Compound & Symmetry & Functional & Result \\
\hline
MgCuO2 & No. 156 & MACE-MPA-0 (machine-learned potential) & compression modulus 124 GPa \\
Zn3Ge2 & P4/mbm & DFT (LDA) & DOS within ~0.2 eV of E$_F$ 0.356 states/eV per atom \\